Computed values

Calculations on orthorhombic La2FeSbO7 [Imma, orthorhombic] (temperature: 300 K) with r2SCAN+U yield a cubic anharmonic force as a percentage of the harmonic force at classical thermal displacements of 14, a % of heat-carrying phonon scattering from 4ph processes of 16 and a coherence contribution to lattice thermal conductivity in percent of 19.
With r²SCAN, we obtain for monoclinic calcium aluminum pentahydride [P21/c, monoclinic] (temperature: 300 K) a cubic anharmonic force as a percentage of the harmonic force at classical thermal displacements of 18, a % of heat-carrying phonon scattering from 4ph processes of 6 and a coherence contribution to lattice thermal conductivity in percent of 8.
With r²SCAN, we obtain for orthorhombic trilithium heptaphosphide [P212121, orthorhombic] (temperature: 300 K) a cubic anharmonic force as a percentage of the harmonic force at classical thermal displacements of 18, a % of heat-carrying phonon scattering from 4ph processes of 22 and a coherence contribution to lattice thermal conductivity in percent of 34.
Calculations on MgHgSi2As4 [I-4] (at 300 K) with r²SCAN yield a cubic anharmonic force as a percentage of the harmonic force at classical thermal displacements of 18, a % of heat-carrying phonon scattering from 4ph processes of 23 and a coherence contribution to lattice thermal conductivity in percent of 3.
With r²SCAN, we obtain for tetragonal Sr3PbF8 (strontium lead fluoride) [I4/mmm, tetragonal] (temperature: 300 K) a cubic anharmonic force as a percentage of the harmonic force at classical thermal displacements of 23, a % of heat-carrying phonon scattering from 4ph processes of 9 and a coherence contribution to lattice thermal conductivity in percent of 13.
With r²SCAN, we obtain for monoclinic AgCu4(AsO4)3 [C2/c, monoclinic] (temperature: 300 K) a cubic anharmonic force as a percentage of the harmonic force at classical thermal displacements of 17, a % of heat-carrying phonon scattering from 4ph processes of 15 and a coherence contribution to lattice thermal conductivity in percent of 37.
Calculations on Mg2InMoO6 [P1] (at 300 K) with r2SCAN+U yield a cubic anharmonic force as a percentage of the harmonic force at classical thermal displacements of 16, a % of heat-carrying phonon scattering from 4ph processes of 4 and a coherence contribution to lattice thermal conductivity in percent of 5.
Calculations on Ba2CaSeO6 [Fm-3m] (at 300 K) with r²SCAN yield a cubic anharmonic force as a percentage of the harmonic force at classical thermal displacements of 12, a % of heat-carrying phonon scattering from 4ph processes of 12 and a coherence contribution to lattice thermal conductivity in percent of 2.